- Fe3CoB4 [Pm], -2.25% biaxial strain in the (001) plane: GGA-PBE maximum first-shell bond length around cobalt 2.159 Å, strain component in the direction normal to (001) 2.616 %
- orthorhombic FeCoPtNi [Pmmm, orthorhombic], +1.6% isotropic strain within the (010) plane: GGA-PBEsol maximum first-shell bond length around cobalt 2.611 Å, strain component in the direction normal to (010) -1.914 %
- monoclinic Co2Pt3Ni [C2/m, monoclinic], -1% isotropic strain within the (001) plane: GGA-PBEsol maximum first-shell bond length around cobalt 2.725 Å, strain component in the direction normal to (001) 1.015 %
- rhombohedral Co2Ni2Al3 [R-3m, rhombohedral], (0001)-plane biaxial strain: +2.4%, cell clamped out of plane: GGA-PBEsol maximum first-shell bond length around cobalt 2.712 Å
- orthorhombic FeCoMnNi [Pmmm, orthorhombic], -1% [100] uniaxial strain: GGA-PBEsol maximum first-shell bond length around cobalt 2.459 Å, mean ε_trans 0.355 %
- orthorhombic Ce2CoAgIn [Pmc21, orthorhombic]: GGA-PBE maximum first-shell bond length around cobalt 2.862 Å
- Fe4Co3Pt [Cmmm], +1% uniaxial strain along [010]: GGA-PBE maximum first-shell bond length around cobalt 2.494 Å, mean ε_trans -0.465 %
- monoclinic Co3Ni5Si8 [Pm, monoclinic], -2% [001] uniaxial strain: GGA-PBE maximum first-shell bond length around cobalt 2.727 Å, mean ε_trans 0.962 %
- orthorhombic CoNiSn2 [Pmm2, orthorhombic], +1.2% [100] uniaxial strain: GGA-PBE maximum first-shell bond length around cobalt 3.051 Å, mean ε_trans -0.543 %
- orthorhombic Ir5CoAl6 [Cmmm, orthorhombic], +1% [100] uniaxial strain: GGA-PBE maximum first-shell bond length around cobalt 2.583 Å, mean ε_trans -0.257 %
- monoclinic CoPd3GeSi3 [Pm, monoclinic], P = 8 GPa: GGA-PBE maximum first-shell bond length around cobalt 2.436 Å, relative change in volume ΔV/V0 -4.565 %
- CoPd2NiGe4 [Pm], at 12 GPa: LDA maximum first-shell bond length around cobalt 2.860 Å, relative change in volume ΔV/V0 -6.032 %
- orthorhombic CoWP [Pnma, orthorhombic]: GGA-PBEsol maximum first-shell bond length around cobalt 2.305 Å
- orthorhombic Fe3Co5 [Pmm2, orthorhombic], -0.8% isotropic strain within the (010) plane: GGA-PBEsol (remark: doubtful) maximum first-shell bond length around cobalt 2.432 Å, strain component in the direction normal to (010) 0.325 %
- orthorhombic NbMoRuCo [Pmmm, orthorhombic], +0.5% isotropic strain within the (100) plane: GGA-PBEsol maximum first-shell bond length around cobalt 2.763 Å, strain component in the direction normal to (100) -0.614 %
- Fe3Co2Ni [Cmmm], +1.5% biaxial strain in the (010) plane: GGA-PBE maximum first-shell bond length around cobalt 3.050 Å, strain component in the direction normal to (010) -1.379 %
- orthorhombic Ru4RhCo3 [Pmm2, orthorhombic], -2% isotropic strain within the (001) plane: GGA-PBEsol maximum first-shell bond length around cobalt 2.673 Å, strain component in the direction normal to (001) 1.556 %
- CoPdSi2 [P21], +1.2% uniaxial strain along [100]: GGA-PBEsol maximum first-shell bond length around cobalt 2.881 Å, mean ε_trans -0.452 %
- RhCo11 [Pmm2], at 20 GPa: GGA-PBEsol maximum first-shell bond length around cobalt 2.465 Å, relative change in volume ΔV/V0 -6.862 %
- orthorhombic CoMnAs2 [Pmn21, orthorhombic], P = 8 GPa: GGA-PBE maximum first-shell bond length around cobalt 2.857 Å, relative change in volume ΔV/V0 -5.153 %
- monoclinic CoRu3Si4 [Pm, monoclinic], +0.75% [100] uniaxial strain: GGA-PBE maximum first-shell bond length around cobalt 2.433 Å, mean ε_trans -0.255 %
- monoclinic Co3Ni2Si10 [C2/m, monoclinic], -3% [100] uniaxial strain: r²SCAN maximum first-shell bond length around cobalt 2.319 Å, mean ε_trans 0.813 %
- orthorhombic Ru3Co5 [Pmm2, orthorhombic], -1.5% isotropic strain within the (010) plane: LDA maximum first-shell bond length around cobalt 2.600 Å, strain component in the direction normal to (010) 0.994 %
- monoclinic CoNiO2 [P2/m, monoclinic], +2.4% isotropic strain within the (100) plane: GGA-PBE maximum first-shell bond length around cobalt 2.178 Å, strain component in the direction normal to (100) -2.346 %